Calculated properties

OSeTi2 in No. 189 was studied in BEEF-vdW (remark: doubtful: the cell and its end members may not have kept one structure), where its mixing energy relative to TiO and TiSe in the P-6m2 structure equals 431.3 meV atom⁻¹.